a-InGaZnO₄ (cooling rate 270 K/ps), In atom (neighbours O at 2.12, 2.14, 2.16, 2.19, 2.27 and 2.34 Å; nearest metal Zn at 2.89 Å; 4.63 Å from the defect) at an O vacancy with one H 3.0 Å away (charge 0; as H on metal; the missing O was bonded to 1 In, 1 Ga and 1 Zn; the metals nearest to the vacant site are Zn at 1.7 Å, In at 2.1 Å, Ga at 2.5 Å, Zn at 3.2 Å and Zn at 3.5 Å)
functional: HSE06 on r2SCAN geometries
remark: a learned potential made the glass; this form is never the stable one in HSE06
net s spin on the atom (in its PAW sphere): 0.002 electrons
net p spin on the atom (in its PAW sphere): 0.000 electrons
net d spin on the atom (in its PAW sphere): 0.000 electrons

amorphous Ga2O3, Ga atom (neighbours O at 1.80, 1.82, 1.83 and 1.85 Å; nearest metal Ga at 3.00 Å; 4.55 Å from the defect) at an O vacancy holding one H (charge 0; as H on metal; the missing O was bonded to 3 Ga; nearest metals Ga at 1.6 Å, Ga at 1.8 Å, Ga at 2.3 Å, Ga at 3.3 Å and Ga at 3.7 Å)
functional: HSE06 on r2SCAN geometries
remark: a learned potential made the glass; this form is never the stable one in HSE06
net s spin on the atom (in its PAW sphere): 0.005 electrons
net p spin on the atom (in its PAW sphere): 0.005 electrons
net d spin on the atom (in its PAW sphere): 0.001 electrons